First-principles data

BrPSi (space group Ima2), +3% uniaxial deformation along [001] | LDA (remark: doubtful: it relaxed to a cell whose proportions differ from the given one's by over 8%) | E(ε) − E(0): 0.958 meV/atom | uniaxial normal stress (compression negative): 0.429 GPa
carbon (space group R-3m), -1.6% (0001) biaxial strain | rev-vdW-DF2 | E(ε) − E(0): 18.37 meV/atom | mean in-plane stress σ∥ (positive = tensile): -21.00 GPa
GaMgN4ScSn (space group Pm), under biaxial strain of +3.6% in the (100) plane, other dimensions fixed | PBEsol | E(ε) − E(0): 33.83 meV/atom | mean in-plane stress σ∥ (positive = tensile): 10.42 GPa
Ge3O8Sn (space group Cmmm), -1.5% uniaxial deformation along [001] | rigid-ion Morse (force field) | E(ε) − E(0): 3.176 meV/atom | uniaxial normal stress (compression negative): -6.852 GPa
Y3Ir2Ga2Sb2 (space group C2/m), +1.5% uniaxial strain along [001], other dimensions held | SevenNet-0 (machine-learned potential) | E(ε) − E(0): 1.877 meV/atom | uniaxial normal stress (compression negative): 1.845 GPa
MoO9W2 (space group Cmmm), +2.4% (001) biaxial strain | SevenNet-l3i5 (machine-learned potential) | E(ε) − E(0): 22.05 meV/atom | mean in-plane stress σ∥ (positive = tensile): 9.029 GPa
AsNb2P (space group Imm2), +1% (001) biaxial strain | PET-OMAD-S (machine-learned potential) | E(ε) − E(0): 2.959 meV/atom | mean in-plane stress σ∥ (positive = tensile): 2.893 GPa
CdGeO7SiSn (space group P1), -1% (001) biaxial strain | PBE | E(ε) − E(0): 1.812 meV/atom | mean in-plane stress σ∥ (positive = tensile): -2.071 GPa
GePbS2 (space group Pmc21), -1.5% [100] uniaxial strain, lateral dimensions fixed | rev-vdW-DF2 | E(ε) − E(0): 1.537 meV/atom | uniaxial normal stress (compression negative): -1.253 GPa
ferroelectric LiNbO3 (space group R3c), +1.5% biaxial strain in the (0001) plane | MACE-MPA-0 (machine-learned potential) | E(ε) − E(0): 3.056 meV/atom | mean in-plane stress σ∥ (positive = tensile): 2.854 GPa
perovskite AlNTi3, -3% uniaxial deformation along [110] | RPBE | E(ε) − E(0): 4.894 meV/atom | uniaxial normal stress (compression negative): -4.606 GPa
AlN6Sc4Y (space group P4mm), +2% (001) biaxial strain | PBEsol | E(ε) − E(0): 10.24 meV/atom | mean in-plane stress σ∥ (positive = tensile): 7.244 GPa
NbMoS4 (space group P-3m1), +1.6% biaxial strain in the (0001) plane, other dimensions held | r2SCAN+D3(BJ) | E(ε) − E(0): 7.564 meV/atom | mean in-plane stress σ∥ (positive = tensile): 4.114 GPa
Cd2AsCl (space group R3m), +1.6% biaxial strain in the (0001) plane | PBEsol | E(ε) − E(0): 3.897 meV/atom | mean in-plane stress σ∥ (positive = tensile): 1.415 GPa
titanium dioxide(B) (space group C2/m), -2% uniaxial deformation along [010] | PET-OMat-S (machine-learned potential) | E(ε) − E(0): 3.560 meV/atom | uniaxial normal stress (compression negative): -4.492 GPa
KNbO3 (space group Pm-3m), +3% biaxial strain in the (001) plane | PBEsol | E(ε) − E(0): 29.19 meV/atom | mean in-plane stress σ∥ (positive = tensile): 11.75 GPa
FH3Na4 (space group Pm-3m), -0.5% uniaxial deformation along [110] | rev-vdW-DF2 | E(ε) − E(0): 0.061 meV/atom | uniaxial normal stress (compression negative): -0.279 GPa
cubic perovskite cesium cadmium fluoride, +2% (111) biaxial strain | PET-OMat-S (machine-learned potential) | E(ε) − E(0): 3.704 meV/atom | mean in-plane stress σ∥ (positive = tensile): 1.543 GPa
GaN8Sc4Y3 (space group Pmmm), -2% uniaxial deformation along [100] | PBEsol | E(ε) − E(0): 5.209 meV/atom | uniaxial normal stress (compression negative): -6.893 GPa
MnFePdNi5 (space group P4/mmm), -1.6% biaxial strain in the (100) plane | MACE-MPA-0 (machine-learned potential) | E(ε) − E(0): 5.315 meV/atom | mean in-plane stress σ∥ (positive = tensile): -4.586 GPa
GaN3ScY (space group P3m1), -1% (0001) biaxial strain | PET-OMAD-S (machine-learned potential) | E(ε) − E(0): 3.126 meV/atom | mean in-plane stress σ∥ (positive = tensile): -4.391 GPa
In2PAs (space group R3m), -1.5% biaxial strain in the (0001) plane | GFN1-xTB (tight binding) | E(ε) − E(0): 3.826 meV/atom | mean in-plane stress σ∥ (positive = tensile): -1.513 GPa
I2K2Na2O (space group I4/mmm), sheared by +5.4% between the [100] and [001] axes | r2SCAN | E(ε) − E(0): 1.717 meV/atom | shear stress τ: 0.332 GPa
Pb3S2Se2Sn (space group Pmmm), -1% uniaxial deformation along [100] | revPBE | E(ε) − E(0): 0.528 meV/atom | uniaxial normal stress (compression negative): -0.577 GPa
Cd3Se4Zn (space group I-42m), -2.4% [110] uniaxial strain, lateral dimensions fixed | PBE+D3(BJ) | E(ε) − E(0): 2.761 meV/atom | uniaxial normal stress (compression negative): -1.608 GPa
MgZnO2 (space group P3m1), +2% biaxial strain in the (0001) plane, other dimensions held | WC | E(ε) − E(0): 8.774 meV/atom | mean in-plane stress σ∥ (positive = tensile): 5.708 GPa
Ba4CaO5 (space group I4/mmm), -0.8% (100) biaxial strain | PET-OMat-S+D3(BJ) (machine-learned potential) | E(ε) − E(0): 1.017 meV/atom | mean in-plane stress σ∥ (positive = tensile): -1.033 GPa
O9Pb3Ti2Zr (space group Pmm2), +2% (100) biaxial strain | r2SCAN | E(ε) − E(0): 4.985 meV/atom | mean in-plane stress σ∥ (positive = tensile): 3.038 GPa
Cd2MoO8W (space group P2), +2.4% uniaxial deformation along [001] | MACE-MPA-0 (machine-learned potential) | E(ε) − E(0): 3.004 meV/atom | uniaxial normal stress (compression negative): 3.096 GPa
Ba4BiSb (space group I4mm), under biaxial strain of -3% in the (001) plane, other dimensions fixed | r2SCAN | E(ε) − E(0): 14.93 meV/atom | mean in-plane stress σ∥ (positive = tensile): -1.763 GPa
Hf3Zr (space group Pmm2), +2.4% biaxial strain in the (010) plane | PET-OMat-S (machine-learned potential) | E(ε) − E(0): 15.35 meV/atom | mean in-plane stress σ∥ (positive = tensile): 4.397 GPa
2H-zinc sulphide, -3% uniaxial deformation along [11-20] | PBEsol | E(ε) − E(0): 5.470 meV/atom | uniaxial normal stress (compression negative): -2.951 GPa